Calculated properties

At the PBEsol level, Mg6GeO8 (Fm-3m) (remark: doubtful) shows a harmonic average of the effective mass of holes over crystal directions of 1.135 m_e.

According to OFR2, CsRbSiH6 (F-43m) has a harmonic average of the effective mass of holes over crystal directions of 1.654 m_e and an enthalpy of mixing ΔH_mix from the Fm-3m end members Cs2SiH6 and Rb2SiH6 of 4.980 meV per atom.

According to PBEsol, Y4Se3O4 (Amm2) has a harmonic average of the effective mass of holes over crystal directions of 0.188 m_e.

At the mTASK level, Mg2PbGeAs4 (I-4) shows a harmonic average of the effective mass of holes over crystal directions of 0.291 m_e.

At the r²SCAN+D3(BJ) level, MgTiF6 (Fm-3m) (remark: doubtful) shows a harmonic average of the effective mass of holes over crystal directions of 3.069 m_e.

At the LDA level, ZrSi2O6 (P-31m) shows a harmonic average of the effective mass of holes over crystal directions of 1.720 m_e, a Hill shear modulus of 149.2 GPa, a Young's modulus E in the Hill approximation of 378.3 GPa, an elastic tensor component C11 of 507.1 GPa and an elastic tensor component C12 of 181.7 GPa.

According to AM05, Ga4BP5 (I-4m2) has a harmonic average of the effective mass of holes over crystal directions of 0.231 m_e.

At the TPSS level, ordered Ga0.2Al0.8As (I-4m2) shows a harmonic average of the effective mass of holes over crystal directions of 0.228 m_e.

At the r2SCAN level, KRhO2 (P63/mmc) shows a harmonic average of the effective mass of holes over crystal directions of 6.094 m_e.

At the r2SCAN level, Tl3CO3F (P63/m) shows a harmonic average of the effective mass of holes over crystal directions of 2.120 m_e.

At the r2SCAN level, MgCd4SeTe4 (R3m) shows a harmonic average of the effective mass of holes over crystal directions of 0.286 m_e.

At the mBJ level, Mg3MoP4 (Pmn21) (remark: doubtful) shows a harmonic average of the effective mass of holes over crystal directions of 0.887 m_e.